{"formula": "Sc2MoZn", "sg": "P4/mmm, No. 123", "xc": "HSE06 hybrid DFT", "computed VBM–CBM gap [eV]": 0.0}
{"formula": "γ-InSe", "sg": "R3m, No. 160", "xc": "BEEF-vdW", "computed minimum direct band gap [eV]": 0.472, "experiment": "smallest direct gap = 1.35 eV (rhombohedral)"}
{"formula": "K2NaLuF6", "sg": "I4/m, No. 87", "xc": "DD-RSH-CAM", "computed minimum direct band gap [eV]": 13.43}
{"formula": "Zr2N2Se", "sg": "P-3m1", "xc": "vdW-DF2", "ΔH_f [eV/atom]": -1.9}
{"formula": "ordered Mg0.25Zn0.75ZrRh", "sg": "I4mm, No. 107", "xc": "DFT-LDA", "remark": "doubtful: it includes the strain energy of another functional's geometry", "ΔH_f [eV/atom]": -0.5}
{"formula": "TlSbF4", "sg": "C2, No. 5", "xc": "HISS", "computed minimum direct band gap [eV]": 5.891}
{"formula": "Be4ZnSe5", "sg": "R3m", "xc": "TASK", "computed VBM–CBM gap [eV]": 3.5}
{"formula": "CdSiN2", "sg": "I-42d", "case": "-1.5% biaxial strain in the (001) plane", "xc": "r2SCAN meta-GGA", "volume [Å³/atom]": 12}
{"formula": "BaCuSnSb", "sg": "Cmcm, No. 63", "xc": "PBEsol+SOC", "mean density of states in a window of roughly ±0.2 eV centred on E_F [states/eV per atom]": 0.390}
{"formula": "ZrAuIn2", "sg": "P4/mmm, No. 123", "xc": "DFT (PBEsol)", "volume [Å³/atom]": 20}
{"formula": "CaCuF6", "sg": "R-3, No. 148", "case": "+1.6% biaxial strain in the (0001) plane", "xc": "DFT (PBEsol)", "computed VBM–CBM gap [eV]": 0.0}
{"formula": "CdSnZn2Te4", "sg": "I-4, No. 82", "case": "+1.5% uniaxial strain along [001]", "xc": "DFT (PBEsol)", "E(ε) − E(0) [meV/atom]": 0.395, "axial stress under uniaxial loading (tensile positive) [GPa]": 0.260}
{"formula": "ordered SrCo3Al0.5Ga1.5", "sg": "P-6m2, No. 187", "xc": "vdW-DF", "remark": "doubtful: it includes the strain energy of another functional's geometry", "ΔE_mix vs. P6/mmm SrCo3Ga2 and P6/mmm SrCo3Al2 [meV/atom]": -0.224}
{"formula": "β-SrGeP2O8", "case": "-0.5% uniaxial strain along [010]", "xc": "HSE06+BSE", "binding energy of the first direct exciton [eV]": 1.212, "real part of the complex refractive index at 589 nm with excitonic effects": 1.744}
{"formula": "CaNiSi2", "sg": "R-3m, No. 166", "xc": "DFT (PBEsol)", "min. optical phonon freq. at Γ (imag. as negative) [cm^-1]": 137.7, "phonon-limited basal-plane resistivity at 300 K [μΩ-cm]": 11.29, "c-axis electron-phonon resistivity at 300 K [μΩ-cm]": 22.11, "dimensionless electron–phonon coupling λ_el-ph": 0.284, "electron mean free path at 300 K [nm]": 11.61}
{"formula": "K2BeO2", "sg": "I4/mmm, No. 139", "xc": "DFT (PBEsol)", "volume [Å³/atom]": 18}